Calculated properties

r2SCAN meta-GGA run on NbW3S2Se6 (P1, no. 1), neutral tungsten-site vacancy (site 1 of 3), supercell size: 24 atoms, reference: pure elements (remark: doubtful: it includes the strain energy of another functional's geometry) finished: formation energy E_f = 4.84 eV
PBE0@PBE run on InGaN2, (11-20) film, about 8 Å thick (on the ordered crystal's own axes) finished: E_vac − E_VBM = 6.50 eV
DFT (PBEsol) run on WC-type NbN, +0.75% biaxial strain in the (0001) plane finished: lattice parameter a = 2.956 Å, lattice parameter c = 2.848 Å; vs experiment: unstrained NbN (WC type, P-6m2): a = 2.95, c = 2.772 Å (N-deficient, NbN0.80-NbN0.90)
vdW-DF run on HfZrSi2(100) surface (P21/m, no. 11), film thickness 15.9 Å (remark: doubtful: it includes the strain energy of another functional's geometry) finished: specific surface energy = 1.69 J m-2
WC run on In3Ga2As5(100) surface (Imm2, no. 44), film thickness 4.2 Å finished: E_vac − E_VBM = 5.14 eV
optB88-vdW run on NbAl12 (Im-3, no. 204) finished: calculated energy gap = 0.00 eV
PW91 run on HfNi2Si2 (I4/mmm), (100) surface, 3.7 Å film finished: work function = 4.46 eV
DFT (PBEsol) run on GaAlO3 (R-3, no. 148), substitutional tin impurity at the gallium site, 1/8 substitution finished: lattice parameter a = 4.937 Å, lattice parameter c = 13.37 Å, average distance from the impurity site to the 6 nearest atoms = 2.172 Å, volume change per atom = 2.934 %
EAM (force field) run on B2 MoW (Pm-3m) finished: mixing enthalpy (reference states: Mo and W, both in space group Im-3m) = 12.64 meV per atom
HSE06 hybrid DFT run on zinc-blende BP (F-43m), (110) surface, 11.2 Å film finished: E_vac − E_VBM = 6.10 eV
DFT (PBEsol) run on Co2Si (Pnma), (100) surface, 4.8 Å film finished: calculated energy gap = 0.00 eV; vs experiment: bulk Co2Si (Pnma): band gap = 0 eV (metallic, no gap)
GLLB-SC run on Zn4SiGe3N8 (P1, no. 1) finished: hole conductivity effective mass (directional harmonic mean) = 0.591 m0
r2SCAN meta-GGA run on beta-Si3N4 (P63/m), (0001) surface, 7.3 Å film finished: EA = 3.58 eV; vs experiment: Si3N4 (amorphous): electron affinity = 2.1 eV
r2SCAN meta-GGA run on Th2CoN3(100) surface (Immm, no. 71), film thickness 7.0 Å finished: calculated energy gap = 0.00 eV
DFT-LDA run on SnSi2Ge3 (P3m1, no. 156), neutral germanium on the silicon site (site 1 of 2), supercell size: 24 atoms, reference: pure elements (remark: doubtful: it includes the strain energy of another functional's geometry) finished: formation energy E_f = -0.10 eV
DFT (PBE) run on Pt2Pd2Al3Zn (Fmm2, no. 42) (remark: doubtful: it includes the strain energy of another functional's geometry) finished: heat of formation = -0.79 eV per atom
DFT (PBEsol) run on cubic perovskite KMnF3 (Pm-3m) finished: largest on-site spin moment = 4.366 Bohr magnetons; vs experiment: ordered moment = 5.1 μB (perovskite, for Mn, neutron diffraction)
r²SCAN+D3(BJ) run on InGa2AlP4 (C2, no. 5) (remark: doubtful: it includes the strain energy of another functional's geometry) finished: excess enthalpy over a mechanical mixture of I-42m In3AlP4 and I-42m Ga3AlP4 = 10.84 meV per atom
r2SCAN meta-GGA run on SnGeSSe3, 2D slab (remark: doubtful: it includes the strain energy of another functional's geometry) finished: mixing energy relative to isostructural Sn2SSe3 and Ge2SSe3 sheets = 14.18 meV per atom
DFT (PBE) run on AlHfN2F(11-20) surface (P-6m2, no. 187), film thickness 6.6 Å finished: specific surface energy = 0.91 J m-2
DFT-LDA run on HgZn3Te4 (Amm2), Sb substituting for Te (next to 2 Hg and 2 Zn), 6.25% Sb finished: calculated width of the largest electronic gap close to E_F = 0.511 eV, calculated energy separation between the highest filled and lowest empty states = 0.000 eV
HSE06 hybrid DFT run on SnPtSe4 (C2/m, no. 12), 2D slab, 1L finished: calculated energy gap = 1.52 eV
DFT (PBEsol) run on ZnO (P42/mnm, no. 136), neutral interstitial lithium atom, 32-atom simulation cell, +3% equibiaxial strain parallel to (001) finished: calculated width of the largest electronic gap close to E_F = 0.511 eV, calculated energy separation between the highest filled and lowest empty states = 0.000 eV; vs experiment: undoped ZnO (P63mc): band gap = 3.4 eV (298 K)
r2SCAN meta-GGA run on InGa2PAs2(100) surface (Imm2, no. 44), film thickness 4.1 Å finished: average distance from each atom to its closest neighbor = 2.374 Å, distance between the top and bottom atomic planes of the slab = 2.622 Å, minimum distance between any two atoms = 2.326 Å
PBE0@PBE run on Mo2SeS3 (Cm) finished: calculated E_g (direct) = 2.594 eV
vdW-DF-C09 run on alpha′-Ag3In (Pm-3m) finished: calculated energy gap = 0.00 eV
DFT (PBEsol) run on TaV4Mo (F-43m) finished: density of states within about 0.4 eV of the Fermi energy = 0.677 states/eV per atom
optB88-vdW run on WMoS2Te2 (Pm, no. 6), 2D slab, 2-layer-thick film (remark: doubtful) finished: work function = 4.21 eV
DFT (PBEsol) run on TiMoP2(010) surface (Imm2, no. 44), film thickness 4.9 Å finished: work function = 4.45 eV
DFT (PBE) run on TaNi2, (110) thin film, film thickness ~11 Å finished: lattice parameter a = 4.491 Å, b = 7.891 Å, average distance from each atom to its closest neighbor = 2.534 Å, thickness between the outermost atoms = 8.926 Å
PET-OMAD-S (machine-learned potential) run on TaNb2V3N6 (Amm2, no. 38) finished: heat of formation = -1.28 eV per atom
TPSS run on tetragonal SiS2 (I-42d) finished: calculated E_g (direct) = 3.508 eV